DFT results

- Ir(111), with a quarter layer of O in fcc hollows (2×2), C atom (in CH3; bonded to 3 H, and to O of the surface) of reacted AlMe2(OiPr) (split into C4H10AlO (on Ir and O) and CH3 (on O)), coverage 0.98 per nm²: RPBE ΔSCF on r2SCAN+rVV10 geometries (remark: its lab check passed, but had no case like this; other products may be lower) E$_{B}$(C 1s) (E$_{F}$ = 0, calibrated to one experimental line) 285.58 eV
- adsorbate-free CoSi$_{2}$(111) cut to expose an intact Si-Co-Si sandwich layer, C atom (in C2H5; bonded to 2 H and C, and to Si of the surface; one of 2 alike) of reacted AlEt3 (split into C2H5Al (on Co and Si) and 2 × C2H5 (on Si)), coverage 0.91 × 10¹⁴ cm⁻²: r2SCAN ΔSCF on r2SCAN+rVV10 geometries (remark: its lab check passed, but had no case like this; other products may be lower) E$_{B}$(C 1s) (E$_{F}$ = 0, calibrated to one experimental line) 283.37 eV
- gaseous bis(trimethylsilyl)selenium (Se(SiMe3)2), C atom (bonded to 3 H and Si; one of 6 alike), isolated, in vacuum: r2SCAN ΔSCF on r2SCAN+rVV10 geometries (remark: its lab check passed, but lacked some of these elements) binding energy E$_{b}$ of the carbon 1s level with respect to the vacuum level on a scale anchored to one measured peak 289.73 eV, C 1s BE shift from C with 4 bonded H neighbors in CH$_{4}$ vapor -1.11 eV, initial-state term of ΔE$_{B}$(C 1s) relative to C attached to 4 H in CH$_{4}$ gas -0.04 eV, final-state contribution to the C 1s core-level shift relative to C bonded to 4 H in gas-phase CH$_{4}$ -1.07 eV
- gaseous (N,N'-diisopropylacetamidinato)copper dimer ([Cu(iPr-amd)]2), C atom (bonded to 2 N and C; one of 2 alike), isolated, in vacuum: PBEsol ΔSCF on r2SCAN+rVV10 geometries (remark: its lab check passed, but lacked some of these elements) binding energy E$_{b}$ of the carbon 1s level with respect to the vacuum level on a scale anchored to one measured peak 291.32 eV, C 1s BE shift from C with 4 bonded H neighbors in CH$_{4}$ vapor 0.48 eV
- pristine ruthenium (0001) substrate, C atom (bonded to 2 H and 2 C) of intact adsorbed (2,4-dimethylpentadienyl)(ethylcyclopentadienyl)ruthenium, coverage 0.99 × 10¹⁴ cm⁻²: RPBE ΔSCF on r2SCAN+rVV10 geometries (remark: its lab check passed, but had no case like this; partly dissociated, with a bond stretched by over 18%; the hole is probably overscreened in this small cell; a charge-transfer final state, so the main line may lie higher) E$_{B}$(C 1s) (E$_{F}$ = 0, calibrated to one experimental line) 285.38 eV
- hydroxylated α-cristobalite SiO$_{2}$(101) (single silanols, 4.9 OH/nm²), C atom (in a molecule with no bond to the surface; bonded to 3 H and C; one of 4 alike) of intact adsorbed SiH3(NiPr2), coverage 0.61 × 10¹⁴ cm⁻²: HSE06 ΔSCF on r2SCAN+rVV10 geometries (remark: its lab check passed, but had no case like this) C 1s core-level binding energy (CLBE, from the surface's pre-adsorption vacuum level, aligned to one measured peak) 290.29 eV
- gaseous trimethoxy(phenyl)silane (SiPh(OMe)3), C atom (bonded to H and 2 C; C-C 1.39 Å; the higher in binding energy of 2 such), isolated, in vacuum: PBEsol ΔSCF on r2SCAN+rVV10 geometries binding energy E$_{b}$ of the carbon 1s level with respect to the vacuum level on a scale anchored to one measured peak 290.27 eV, C 1s BE shift from C with 4 bonded H neighbors in CH$_{4}$ vapor -0.57 eV
- hydroxylated (111) surface of MgO with a bridging OH coverage of 13.1 nm⁻², C atom (in C3H9Si; bonded to 3 H and Si; one of 3 alike) of the adsorbed product of the step O-H* + SiMe3(NMe2) → O-SiMe3* + HNMe2, coverage 1.09 × 10¹⁴ cm⁻²: r2SCAN ΔSCF on r2SCAN+rVV10 geometries (remark: its lab check passed, but had no case like this; the product may have lower forms) C 1s core-level binding energy (CLBE, from the surface's pre-adsorption vacuum level, aligned to one measured peak) 287.95 eV
- bare amorphous InGaZnO4, C atom (bonded to O and Mo; one of 6 alike) of intact adsorbed Mo(CO)6, coverage 0.86 per nm²: PBEsol ΔSCF on r2SCAN+rVV10 geometries (remark: its lab check passed, but had no case like this; one small patch, and a learned potential made the glass) C 1s core-level binding energy (CLBE, from the surface's pre-adsorption vacuum level, aligned to one measured peak) 293.10 eV
- bare Si(100), with buckled dimers (p(2×2)), C atom (in C2H6N; bonded to 3 H and N; one of 2 alike) of the adsorbed product of the step HfCp(NMe2)3 → Hf(C5H5)(NMe2)2* + NMe2*, coverage 0.85 per nm²: PBEsol ΔSCF on r2SCAN+rVV10 geometries (remark: its lab check passed, but had no case like this; the product may have lower forms) C 1s core-level binding energy (CLBE, from the surface's pre-adsorption vacuum level, aligned to one measured peak) 290.38 eV
- pristine rhodium (111) substrate, C atom (bonded to H, C and S, and to Rh of the surface; one of 2 alike) of intact adsorbed thiophene, coverage 1.01 × 10¹⁴ cm⁻²: r2SCAN ΔSCF on r2SCAN+rVV10 geometries (remark: its lab check passed, but had no case like this; at best metastable, as a reacted form is lower) E$_{B}$(C 1s) (E$_{F}$ = 0, calibrated to one experimental line) 284.62 eV
- bare, unpassivated (0001) surface of the α polymorph of Al$_{2}$O$_{3}$, C atom (bonded to 2 F and C, and to Al of the surface) of intact adsorbed hexafluorobutadiene, coverage 0.73 × 10¹⁴ cm⁻²: PBEsol ΔSCF on r2SCAN+rVV10 geometries (remark: its lab check passed, but had no case like this) C 1s core-level binding energy (CLBE, from the surface's pre-adsorption vacuum level, aligned to one measured peak) 293.03 eV
- bare W(110), C atom (bonded to 3 C and Ru; one of 2 alike) of intact adsorbed tricarbonyl(2,3-dimethylbutadiene)ruthenium, coverage 0.88 per nm²: RPBE ΔSCF on r2SCAN+rVV10 geometries (remark: its lab check passed, but had no case like this; at best metastable, as a reacted form is lower; a charge-transfer final state, so the main line may lie higher) E$_{B}$(C 1s) (E$_{F}$ = 0, calibrated to one experimental line) 284.96 eV
- clean TiN(100) surface, C atom (bonded to H and 2 C; one of 5 alike) of intact adsorbed aniline, coverage 0.86 × 10¹⁴ cm⁻²: RPBE ΔSCF on r2SCAN+rVV10 geometries (remark: its lab check passed, but had no case like this) E$_{B}$(C 1s) (E$_{F}$ = 0, calibrated to one experimental line) 285.08 eV
- pristine molybdenum (110) substrate, C atom (in C5H13O2Si; bonded to 2 H, C and Si) of reacted Si(nPr)(OMe)3 (split into C5H13O2Si (on Mo) and CH3O (on Mo)), coverage 0.65 × 10¹⁴ cm⁻²: RPBE ΔSCF on r2SCAN+rVV10 geometries (remark: its lab check passed, but had no case like this; other products may be lower) E$_{B}$(C 1s) (E$_{F}$ = 0, calibrated to one experimental line) 284.10 eV
- hydroxylated monoclinic HfO2(-111), with 2.3 terminal OH and 2.3 bridging OH per nm², C atom (in C4H11HfN2; bonded to 2 H, N and Hf) of the adsorbed product of the step O-Hf(NMe2)3* → O-Hf(NMe2)(NMeCH2)* + HNMe2 (earlier: Hf(NMe2)4 binds at O-H and loses NMe2 as HNMe2), coverage 0.76 per nm²: r2SCAN ΔSCF on r2SCAN+rVV10 geometries (remark: its lab check passed, but had no case like this; the product may have lower forms) C 1s core-level binding energy (CLBE, from the surface's pre-adsorption vacuum level, aligned to one measured peak) 288.59 eV
- bare Co(0001), C atom (in C7H10Pt; bonded to 3 C and Pt) of reacted Pt(MeCp)Me3 (split into C7H10Pt (on Co) and 2 × CH3 (on Co)), coverage 1.19 per nm²: PBEsol ΔSCF on r2SCAN+rVV10 geometries (remark: its lab check passed, but had no case like this; other products may be lower) E$_{B}$(C 1s) (E$_{F}$ = 0, calibrated to one experimental line) 284.40 eV
- amorphous Si$_{3}$N$_{4}$ bearing 4.3 NH$_{2}$ groups and 4.3 NH groups per square nanometer, C atom (in C2F3O2; bonded to 3 F and C) of reacted CF3COOH (split into C2F3O2 (on Si) and H (on N)), coverage 0.86 × 10¹⁴ cm⁻²: HSE06 ΔSCF on r2SCAN+rVV10 geometries (remark: its lab check passed, but had no case like this; one small patch, and a learned potential made the glass; the surface is metastable, as it has a lower form; other products may be lower; less sure, as electrons probably drifted into a level that the hole pulls down) C 1s core-level binding energy (CLBE, from the surface's pre-adsorption vacuum level, aligned to one measured peak) 297.48 eV
- gaseous 1,3-dimethylimidazol-2-ylidene (IMe), C atom (bonded to 3 H and N; one of 2 alike), isolated, in vacuum: RPBE ΔSCF on r2SCAN+rVV10 geometries binding energy E$_{b}$ of the carbon 1s level with respect to the vacuum level on a scale anchored to one measured peak 291.67 eV, C 1s BE shift from C with 4 bonded H neighbors in CH$_{4}$ vapor 0.83 eV
- adsorbate-free cubic-phase TaN(100) with structural distortion, C atom (in C3H9Si; bonded to 3 H and Si; C-Si 1.92 Å) of reacted SiMe3Cl (split into C3H9Si (on Ta) and Cl (on Ta)), coverage 0.65 × 10¹⁴ cm⁻²: PBEsol ΔSCF on r2SCAN+rVV10 geometries (remark: its lab check passed, but had no case like this; the thin slab distorts; the surface is metastable, as it has a lower form; the slab is probably too thin, so it may be 0.4 eV off; other products may be lower) E$_{B}$(C 1s) (E$_{F}$ = 0, calibrated to one experimental line) 284.27 eV
- ZrO$_{2}$(-111) (monoclinic, hydroxylated, bridging OH at 4.5 nm⁻²), C atom (bonded to 2 C and N) of intact adsorbed aniline, coverage 0.75 × 10¹⁴ cm⁻²: r2SCAN ΔSCF on r2SCAN+rVV10 geometries (remark: its lab check passed, but had no case like this; a bond of the surface opens) C 1s core-level binding energy (CLBE, from the surface's pre-adsorption vacuum level, aligned to one measured peak) 290.58 eV
- clean NiSi(010) surface (indexed in Pnma with b as the shortest axis), C atom (bonded to 2 F and C, and to Si of the surface; one of 2 alike) of intact adsorbed hexafluorobutadiene, coverage 0.89 × 10¹⁴ cm⁻²: r2SCAN ΔSCF on r2SCAN+rVV10 geometries (remark: its lab check passed, but had no case like this; the thin slab distorts; the surface is metastable, as it has a lower form; at best metastable, as a reacted form is lower) E$_{B}$(C 1s) (E$_{F}$ = 0, calibrated to one experimental line) 288.33 eV
- gaseous (tert-butylimido)tris(diethylamido)tantalum (Ta(NtBu)(NEt2)3), C atom (bonded to 3 H and C; C-C 1.52 Å; one of 6 alike), isolated, in vacuum: r2SCAN ΔSCF on r2SCAN+rVV10 geometries (remark: its lab check passed, but lacked some of these elements) binding energy E$_{b}$ of the carbon 1s level with respect to the vacuum level on a scale anchored to one measured peak 290.00 eV, C 1s BE shift from C with 4 bonded H neighbors in CH$_{4}$ vapor -0.84 eV, initial-state term of ΔE$_{B}$(C 1s) relative to C attached to 4 H in CH$_{4}$ gas 0.11 eV, final-state contribution to the C 1s core-level shift relative to C bonded to 4 H in gas-phase CH$_{4}$ -0.95 eV